Simulation summary

formula	space group	case	method	remark	result
Ru(0001) (clean surface)	-	ordered monolayer of the amine C6H7N (R-NH2 → RNH2*, R = phenyl)	BEEF-vdW on rev-vdW-DF2 geometries	not checked against measurements; a small difference, which magnifies errors; at one density or more, not every molecule is bonded to the surface	ΔE_rxn per additional molecule for a coverage change from 3.97 to 4.54 nm⁻² (exothermic if negative) -0.5 eV
substitutional C on an O site with added F near the amorphous HfO2/amorphous InGaZnO4 interface	-	0.9 Å deep in a-InGaZnO4, measured from interface 1	TASK	one site in one model; the glass itself may hold the carrier; includes a wider rearrangement of the stack; an unsure charge correction; the same calculation in HSE06 missed its lab check	thermodynamic transition level ε(+5/+3) relative to the valence band maximum of amorphous InGaZnO4 2.45 eV
HfSiO4	#141	Ti interstitial	hybrid DFT (HSE06)	a lower state may be missing; this method missed its lab check on levels	zero-phonon energy for electron capture at a centre of charge +3 3.85 eV; Franck-Condon shift dFC for capture of an electron by a center of charge +3 1.02 eV; average phonon energy ⟨ħω⟩ for electron trapping at a defect of charge +3 81 meV; S (Huang–Rhys, lower bound) for e⁻ capture at q = +3 12.7; classical energy barrier to non-radiative electron capture by the defect in charge state +3 1.95 eV; PL peak position for radiative electron capture by the +3 charge state 2.82 eV
the aqueous cleavage of the Al-N bond of AlCl2(H2O)-NHAl(OH)2(H2O) (a cluster model of AlN) by HCl	-	3 further explicit waters, etchant at 1 mol/L, its parts already together, a path on which the metal first binds the new group	ωB97M-V/SMD//B3LYP-D4	this method missed its lab check; includes the metal's uptake of water; the metal may hold too few waters; forms with a further bridge, which can be much lower, were left out	TS1 electronic energy relative to the free reactants (Al-Cl bond forms) -81.7 kJ/mol; electronic energy of the intermediate (bond intact, new non-water ligand on the metal) relative to separated reactants -98.1 kJ/mol; second-step (Al–N bond scission) transition-state electronic energy relative to the reactants at infinite separation -35.2 kJ/mol; electronic energy of the post-reactive complex measured from the reactants at infinite separation -137.2 kJ/mol
monoclinic HfO2	P21/c	N on O's site next to Nb on Hf's site, in its lowest form at each charge	DD-r2SCAN	the supercell may bias an open shell's anisotropy; not checked against measurements	dΔE_f/dε for (001) in-plane biaxial strain (positive in tension), q = -1, εF = 0 at the VBM -37 meV/%; slope of defect formation energy vs. tensile strain, uniaxial stress along [100], charge -1, Fermi level at the valence band edge -60 meV/%
GaAlAs2 (P-4m2) with a substitutional Mg concentration of 3.4×10²⁰/cm³ (3.12% of Ga lattice sites)	-	chemically ordered alloy, periodic neutral impurities, r2SCAN lattice of the undoped host, spin-orbit coupling neglected	TASK on r2SCAN geometries	the same calculation in HSE06 missed its lab check	calculated Eg(doped) − Eg(undoped), taken between host-like band edges 0.011 eV
Hf0.5Zr0.5O2:(Al,Ta) in the polar Pca2₁ phase, on 6.25% and 6.25% of cation sites respectively	-	in-plane lattice fixed to the polar phase's (001) plane at +2% biaxial strain, most stable orientation of this phase, one Hf14Zr14Al2Ta2O64 special quasirandom structure	r2SCAN+rVV10	-	V per cation 33.81 Å³; average in-plane normal stress, (σ1 + σ2)/2, tension positive 4.8 GPa
a Si vacancy near the interface of SiO2 on relaxed Si0.25Ge0.75(001)	-	8.0 Å into the Si0.25Ge0.75 from interface 1, at a site bonded to 3 Ge + 1 Si, Fermi level at the VBM of Si0.25Ge0.75, against Si	DFT (r2SCAN)	one site in one model; includes a wider rearrangement of the stack; not checked against measurements	E^f (q = -4) 4.84 eV
PtAl2	#225	Al vacancy (Va_{Al}) diffusion, host-atom diffusion	PBEsol on r2SCAN geometries	not checked against measurements; activation energies built on it missed their lab check	migration barrier in all three dimensions 0.96 eV
rutile TiO2	P42/mnm	Rh on Ti's site, net spin 1 μB at charge 0 and 0 μB at charge -1	HISS	depends on the cell's size; such values missed their lab check	free-to-bound emission linewidth at 0 K (electron capture in charge state 0) 0.55 eV
the aqueous cleavage of the Si-O bond of SiF3-OSi(OH)3 (a cluster model of SiO2) by HF2⁻	-	1 further explicit water, etchant at 1 mol/L, associative path	ωB97M-V/SMD//B3LYP-D4	this method missed its lab check; the change with temperature is unreliable; with so few waters the barrier may be far off	Gibbs free energy of activation ΔG‡ at 80 °C for the greatest climb from the reactants or any previously reached minimum 33.7 kJ/mol; log₁₀(k_TST/s⁻¹) per bond (80 °C, [etchant] = 1 M) 7.9
C on O's site with added H near the interface of amorphous SiO2 on amorphous InGaZnO4 (model 2)	-	6.6 Å into the amorphous InGaZnO4 from interface 1	hybrid DFT (HSE06)	one site in one model; one charge is only metastable; the glass itself may hold the carrier; the passivant doesn't stay bonded at the defect; includes a wider rearrangement of the stack; this method missed its lab check	thermodynamic transition level ε(+1/0) relative to the valence band maximum of amorphous InGaZnO4 2.66 eV